Calculated properties

Calculations on an interstitial F atom in orthorhombic CN4Si2 (Aea2) (with chemical potentials relative to the elements of -3.57 eV for F) with r2SCAN with HSE06 band edges (remark: a lower state may be missing; the host itself is unstable; the chemical potentials are unsure; not checked against measurements) yield a formation energy E_f of the defect with charge +1 for a Fermi level at the top of the valence band of 3.26 eV, a formation energy E_f of the defect with charge -1 for a Fermi level at the top of the valence band of 4.20 eV and a defect formation enthalpy with the Fermi energy at midgap of 1.32 eV. Calculations on the aqueous cleavage of the Ge-O bond of Ge(OH)3-OGe(OH)3 (a cluster model of GeO2) by F⁻ (3 further explicit waters, etchant at 1 mol/L, associative path) with ωB97M-V/SMD//B3LYP-D4 (remark: this method missed its lab check) yield a contribution of the gas-phase electronic energy to Δ‡G at T = 25 °C of 32.4 kJ mol⁻¹, a continuum solvation contribution to ΔG‡ at 25 °C of 19.7 kJ mol⁻¹, a ZPE correction to the activation free energy at 25 °C of 1.0 kJ mol⁻¹, a thermal enthalpy term ΔH‡_therm of the Gibbs energy of activation at 25 °C of -4.8 kJ mol⁻¹ and an activation entropy term −TΔS‡ at 25 °C of 11.6 kJ mol⁻¹. Calculations on a Zn atom (bonded to 4 O at 1.92 to 1.99 Å) in In-Zn-O in the amorphous phase (In:Zn at. ratio 1:3) (defect-free, quenched sample 3) with r2SCAN (remark: such values missed their lab check; a learned potential made the glass) yield a nuclear quadrupole coupling constant C_Q of ⁶⁷Zn of -14.8 MHz and an asymmetry ηQ of the quadrupole coupling tensor of 0.79. With r2SCAN+rVV10, we obtain for HCHO on an a-Al2O3 surface with an OH density of 7.2 nm⁻² (coverage 0.90 per nm², reacted: CH3O2 (with OH from the surface, on Al)) (remark: not checked against measurements; one small patch, and a learned potential made the glass; the surface is metastable, as it has a lower form; other products may be lower) a reactive chemisorption energy, gas-phase reference (negative = exothermic) of -1.14 eV. Calculations on one impact of a neutral 25 eV Ar atom on rearranged a-Si3N4 + F + NH system (incident along the normal, on a line that passes 0.33 Å from H 1.0 Å below the top and 0.78 Å from N 1.8 Å below the top, slab at 0 K, at the moment of the greatest force on the projectile) with r2SCAN molecular dynamics (remark: one trajectory, not a mean; a learned potential made the glass) yield a force acting on the projectile of 16.0 eV/Å, a nearest-neighbour projectile–H separation dNN of 1.75 Å and a depth of the impinging particle referenced to the topmost atom of the host (positive downwards) of 0.33 Å. Calculations on an interstitial Mg atom in tetragonal ordered Ge0.25Si0.75 (P-4m2) (an ordered alloy, in the growth that favours it most, with chemical potentials relative to the elements of -0.53 eV for Mg) with r2SCAN with HSE06 band edges (remark: a lower state may be missing; not checked against measurements) yield a formation energy E_f of the defect with charge +2 for a Fermi level at the top of the valence band of 1.37 eV and a defect formation enthalpy with the Fermi energy at midgap of 2.29 eV. Calculations on a short-circuited metal-ferroelectric-metal capacitor with (001)-oriented Pca21 Hf0.5Zr0.5O2 and TaN(110) electrodes (8 cation planes thick, ordered alloy, rock-salt TaN strained to fit the film, abrupt single-domain model, polarization counted from cubic fluorite, at the interface that the polarization points toward) with r2SCAN+rVV10 (remark: not checked against measurements; the film reconstructed here) yield a number of contacts per unit area between film Hf and electrode N atoms of 3.8 per nm², a min. contact length (film Hf to electrode N) of 2.22 Å, an average Hf–N contact length (Hf in the film, N in the electrode) of 2.28 Å, a number of contacts per unit area between film Zr and electrode Ta atoms of 15.1 per nm², a min. contact length (film Zr to electrode Ta) of 2.79 Å and an average Zr–Ta contact length (Zr in the film, Ta in the electrode) of 3.40 Å. With r2SCAN ΔSCF on r2SCAN+rVV10 geometries, we obtain for a C atom (in C7H9Ru; bonded to H, 2 C and Ru; one of 4 alike) of the adsorbed product of the step Ru(EtCp)2 → Ru(EtCp)* + EtCp* on Ru(0001) with one hcp-bound O atom per four top-layer Ru atoms (2×2 periodicity) (coverage 0.99 per nm²) (remark: not checked against measurements; the product may have lower forms) a C 1s XPS chemical shift vs. C bonded to H, 2 C and Ru in the free Ru(EtCp)2 molecule (non-hydrogen neighbours at 1.43, 1.43 and 2.18 Å), after addition of the work function of the adsorbate-free surface of 0.27 eV, an initial-state part of the C 1s shift (relative to C bonded to H, 2 C and Ru in gaseous Ru(EtCp)2, 1.43, 1.43 and 2.18 Å from its heavy neighbours, after adding the adsorbate-free surface's work function) of 2.28 eV and a final-state (screening) part of the C 1s shift (relative to C bonded to H, 2 C and Ru in gaseous Ru(EtCp)2, 1.43, 1.43 and 2.18 Å from its heavy neighbours, after adding the adsorbate-free surface's work function) of -2.01 eV. Calculations on the reaction of SiF3-NH2 (SiN cluster model) with liquid water to break the Si-N bond (3 further explicit waters, in pure water, associative path) with LC-ωPBE-D3(BJ)/SMD//B3LYP-D4 (remark: this method missed its lab check; ωB97M-V's Si-N barriers are far below those from measured etch rates) yield a Gibbs energy of activation at 25 °C taken as the largest increase from the reactants or any preceding minimum on or off the reaction path of 44.5 kJ mol⁻¹ and a base-10 logarithm of the per-bond Eyring rate (s⁻¹) in neat water at 25 °C of 5.0. With one-shot HSE06 on r2SCAN+rVV10 orbitals and geometries, we obtain for an m-ZrO2 (001) slab in vacuum (P21/c, 6 cation layers) (with 3 H2O taken up on each face per 27 Å² cell) (remark: not checked against measurements) an energy above the monoclinic bulk (space group P21/c), with H2O referenced to the free molecule at 0 K of -67.3 meV per cation. With scalar-relativistic ωB97M-V, we obtain for the rubidium–molybdenum neutral-atom pair in isolation (lowest electronic state found, relative to the separate atoms) (remark: not checked against measurements) an interaction energy at a separation of 0.8 Å of 481.6 eV, an interaction energy at a separation of 0.9 Å of 309.2 eV, an interaction energy at a separation of 1 Å of 200.0 eV, an interaction energy at a separation of 1.1 Å of 130.8 eV, an interaction energy at a separation of 1.2 Å of 86.50 eV and an interaction energy at a separation of 1.3 Å of 57.59 eV. Calculations on an O vacancy near the interface of amorphous SiO2 on amorphous InGaZnO4 (model 2) (1.2 Å into the amorphous InGaZnO4 from interface 1, total charge 0, reaction: the O vacancy + H2 → 2 H on its cations) with r2SCAN+rVV10 + transition-state theory with a kT/h prefactor (remark: one path at one site in one model; not checked against measurements) yield a log10 of the forward rate constant (s⁻¹) from the ZPE-corrected barrier at 125 °C of -0.8 and a log10 of the forward rate constant (s⁻¹) from the ZPE-corrected barrier at 400 °C of 5.1. With r2SCAN+rVV10, we obtain for tetragonal (P42/nmc) ZrO2:Ba with Ba at a cation-site fraction of 6.25% and compensating V_O at an O-site fraction of 3.12% (clamped to the polar phase's (001) plane at 0% biaxial strain, in its own lowest orientation, one quasi-random Zr30Ba2O62 cell) (remark: not checked against measurements; the tetragonal cell is distorted, and is tetragonal only on average) a shortest cell edge in the pseudocubic setting of 5.056 Å, a length of the middle pseudocubic axis of 5.176 Å and a largest pseudocubic lattice parameter of 5.315 Å. Calculations on the dipolar dissociation (DD) channel e⁻ + HfFCl2 → Cl⁻ + [HfFCl]⁺ + e⁻ (gas phase) with PBE0-D3(BJ)//ωB97X-D3(BJ) (remark: not checked against measurements) yield a thermodynamic threshold energy at 0 K of 9.18 eV. With r2SCAN+rVV10, we obtain for a 5-atom copper cluster adsorbed on the (2×1)-reconstructed Si(100) surface passivated by one OH and one H per dimer, with all OH aligned on one side of the row (unreacted with the surface) (remark: this method missed its lab check; an atom lies within the surface; rests on an intact structure that is metastable against reacting with the surface; the flat form isn't level) an energy of the heaped or upright form less the flat-lying form of -0.40 eV. With r2SCAN with HSE06 band edges, we obtain for an interstitial B atom in orthorhombic N5Ta3 (Cmcm) (remark: a lower state may be missing) a highest stable charge state of 3 e and a lowest charge state that is stable of 0.00 e.